{"compound": "Co2MgSi", "space_group": "Fm-3m", "method": "LDA", "formation enthalpy [eV/atom]": -0.41}
{"compound": "CuF6Sr2", "space_group": "Cmce", "method": "HSE", "maximum local spin moment [μ_B]": 0.804}
{"compound": "Cd5Mg2S7", "space_group": "R3m", "method": "GGA-PBEsol", "computed E_g [eV]": 1.39}
{"compound": "Zr6MoWN12", "space_group": "Cm", "system": "+1% uniaxial strain along [010]", "method": "HSE", "computed minimum direct band gap [eV]": 2.790}
{"compound": "Li2CP2", "space_group": "I4/mmm", "method": "GGA-PBEsol", "remark": "without LO-TO splitting", "highest phonon wavenumber at q = 0 (without LO–TO splitting) [1/cm]": 1238}
{"compound": "B6Cr2Sc", "space_group": "P6/mmm", "method": "GGA-PBEsol", "atomic volume [Å^3/atom]": 8.1}
{"compound": "Hf2Ni2AlAs", "space_group": "I-42d", "system": "+2% uniaxial strain along [001]", "method": "r²SCAN", "strain-induced change in total energy [meV per atom]": 4.131, "longitudinal stress in uniaxial tension (+) or compression (−) [GPa]": 3.910}
{"compound": "Sn3Pb3C4Ge2", "space_group": "Pmm2", "system": "-1% uniaxial strain along [100]", "method": "WC", "electronic density of states near the Fermi level (within about 0.4 eV) [states/eV per atom]": 0.157}
{"compound": "Ge4Ru4Ti3", "space_group": "Immm", "method": "PET-OMAD-S (machine-learned potential)", "G_H [GPa]": 64.43, "VRH Young's modulus [GPa]": 173.1, "ν_VRH": 0.343, "longitudinal sound speed in the polycrystalline material [km s⁻¹]": 5.691, "transverse acoustic velocity v_T in polycrystalline form [km s⁻¹]": 2.780, "Debye temperature from elastic constants [K]": 375.5}
{"compound": "Ag3Co5", "space_group": "P3m1", "system": "ferromagnetic configuration", "method": "vdW-DF", "electronic density of states near the Fermi level (within about 0.2 eV) [states/eV per atom]": 0.834, "degree of spin polarisation around E_F [%]": -64.16, "maximum local spin moment [μ_B]": 1.669}
{"compound": "HfNiSi3", "space_group": "Cmmm", "method": "vdW-DF3-opt2", "electronic density of states near the Fermi level (within about 0.2 eV) [states/eV per atom]": 0.189}
{"compound": "Hg3Se4Te2Zn3", "space_group": "Cm", "method": "SG4", "atomic volume [Å^3/atom]": 27.4}
{"compound": "Al5As6Ga", "space_group": "Pmm2", "method": "GLLB-SC", "computed minimum direct band gap [eV]": 2.462}
{"compound": "BiSc3SeTe5", "space_group": "P21/m", "method": "GLLB-SC", "directional harmonic mean hole mass ⟨1/m_h*⟩⁻¹ [m_0]": 0.461}
{"compound": "Hf7Mo", "space_group": "P4/mmm", "method": "r²SCAN+SOC", "atomic volume [Å^3/atom]": 21.4}
{"compound": "SrCa2Ga4O9", "space_group": "R32", "method": "r²SCAN", "computed minimum direct band gap [eV]": 3.195}
{"compound": "cubic perovskite CdCsF3", "space_group": "Pm-3m", "method": "PBEsol+D3(BJ)", "strong optical absorption onset E_onset at 10 μm⁻¹ [eV]": 5.583, "optical reflectivity at a wavelength of 589 nm [%]": 6.487, "refractive index at 589 nm": 1.683, "imaginary part of the refractive index at 589 nm": 0.000, "refractive index at 193 nm": 2.016, "imaginary part of the refractive index at 193 nm": 0.481}
{"compound": "CTe2", "space_group": "Cmce", "system": "P = 0.5 GPa", "method": "r²SCAN", "computed E_g [eV]": 0.45}
{"compound": "Sc6O6SeS2", "space_group": "P-31m", "method": "LAK", "remark": "doubtful: it includes the strain energy of another functional's geometry", "formation enthalpy [eV/atom]": -3.29}
{"compound": "C56H62Ge2", "space_group": "P-1", "method": "SCAN+rVV10", "computed minimum direct band gap [eV]": 1.443}
{"compound": "Ti2Ir2Co2CdGa", "space_group": "P-4m2", "method": "GGA-PBEsol", "atomic volume [Å^3/atom]": 13.7}
{"compound": "CuNdO3", "space_group": "Pm-3m", "method": "SevenNet-0 (machine-learned potential)", "longitudinal sound speed in the polycrystalline material [km s⁻¹]": 6.304, "transverse acoustic velocity v_T in polycrystalline form [km s⁻¹]": 3.305, "Debye temperature from elastic constants [K]": 490.8}
{"compound": "F4Ir", "space_group": "Fdd2", "system": "P = 7.5 GPa", "method": "HSE", "maximum local spin moment [μ_B]": 0.735}
{"compound": "Nb3PtRu4", "space_group": "I4/mmm", "method": "PET-OMat-S (machine-learned potential)", "formation enthalpy [eV/atom]": -0.17}